DFT results

formula, space group, system, functional, remark, result
Ru(acac)3 adsorbed on Ru(10-11), -, acac: acetylacetonate, optB88-vdW//rev-vdW-DF2, "the same calculation in rev-vdW-DF2 missed its lab check; close to its periodic image, so may depend on the cell's size", "chemisorption or physisorption energy (negative if bound) -5.32 eV; formation energy referenced to solid Ru and gas-phase CH4, H2O and H2 11.10 eV"
the aqueous equilibrium [GeCl5(H2O)]⁻ + Cl⁻ ⇌ [GeCl6]²⁻ + H2O, -, -, ωB97M-V/SMD//B3LYP-D4 with no outer waters, this method missed its lab check; the method's mean absolute error on like measurements is 8.1 log units, log10 K_assoc at T = 25 °C 2.0; ΔrG⦵(25 °C) -11.5 kJ/mol
beta-Si3N4, P63/m, "Mn on Si's site, net spin 4 μB at charge -1 and 5 μB at charge -2", DD-r2SCAN, -, total mass-weighted distortion ΔQ (-1/-2) 1.04 amu^½ Å; largest single-atom relaxation between charge states -1 and -2 0.12 angstrom
neutral I atom interacting with a neutral Lu atom in vacuum, -, "lowest electronic state found, unrestricted calculation", scalar-relativistic LDA, unlike r2SCAN's, N↑ − N↓ at 0.4 Å separation 2; N↑ − N↓ at 1 Å separation 0.00; N↑ − N↓ at 1.2 Å separation 2; N↑ − N↓ at 1.3 Å separation 2; N↑ − N↓ at 1.6 Å separation 0.00
gas-phase dissociative ionization e⁻ + SiEtCl2 → SiEtCl + Cl⁺ + 2 e⁻, -, -, r2SCAN-D4//ωB97X-D3(BJ), not checked against measurements, 0 K thermochemical threshold energy 16.73 eV
bare Cu(100) surface, -, "ordered monolayer of the phosphonic acid C12H27O3P (R-PO(OH)2 → RPO3H* + ½ H2, R = dodecyl), Γ = 4.51 molecules nm⁻², 2/cell", optB88-vdW on rev-vdW-DF2 geometries, this kind of calculation missed its lab check; such changes were mostly too negative; noisy by about 0.05 eV, work-function modification Δϕ due to the coating -0.79 eV
the reaction N2H4* + F* → NH2NH* + HF* on Ir(111), -, -, harmonic transition-state theory on RPBE//rev-vdW-DF2, -, "log10 of the reverse rate constant in s⁻¹ at 300 °C, per site at unit coverages 7.9"
Cu2O, Pn-3m, "In_Cu, growth conditions chosen to minimise the dopant's formation energy, chemical potentials of -2.28 eV (In) and 0 eV (Cu) referenced to the elements", r2SCAN with HSE06 band edges, not converged with the cell's size; not checked against measurements, "E_f(q = +2, EF = E_VBM) 1.60 eV; E_f(q = +1, EF = E_VBM) 1.80 eV; E_f(q = 0, EF = E_VBM) 2.55 eV; formation energy with the Fermi level at midgap 2.55 eV"
O vacancy with added F near the interface of SiO2 on the polar faces of GaN, -, "0.7 Å deep in a-SiO2 on Ga-face GaN (0001), interface 1", DFT (r2SCAN), one site in one model; not checked against measurements, binding energy (positive if bound) relative to interstitial F 4.2 Å into the amorphous SiO2 (Fermi level at the VBM of GaN) 3.07 eV; binding energy (positive if bound) relative to interstitial F 4.2 Å into the amorphous SiO2 (Fermi level at mid-gap of GaN) 3.58 eV; binding energy (positive if bound) relative to interstitial F 4.2 Å into the amorphous SiO2 (Fermi level at the CBM of GaN) 1.37 eV
rutile-structured TiO2 with 2 yttrium substituted for titanium and 1 missing oxygen atom per 24 formula units, -, "lowest-energy configuration found, zero stress, space group P1", r2SCAN+rVV10, not checked against measurements; the rutile cell can't hold a distortion that may lower it, average distance from Ti to its bonded neighbors 1.936 angstrom; smallest nearest-neighbor distance around Ti 1.758 angstrom; ECN of Ti 5.5; greatest distance of any Ti atom from its ideal site 0.41 angstrom; average distance from Y to its bonded neighbors 2.220 angstrom; smallest nearest-neighbor distance around Y 2.178 angstrom
gas-phase dissociation Ag(PMe3)⁺ → Ag⁺ + PMe3, -, -, ωB97M-V//ωB97X-D3(BJ), "not checked against measurements; unsure, as CCSD(T) disagrees", D(0 K) 2.74 eV
gas-phase reaction Ge(iPr)Cl3 → GeCl3 + iPr, -, -, ωB97M-V//PBE0-D3(BJ), -, "bond dissociation energy at 298 K (as an enthalpy) 307.6 kJ/mol; reaction Gibbs energy, ΔrG, at T = 298 K and p = 1 bar 249 kJ/mol; reaction Gibbs energy, ΔrG, at T = 500 K and p = 1 bar 209 kJ/mol; reaction Gibbs energy, ΔrG, at T = 700 K and p = 1 bar 169 kJ/mol"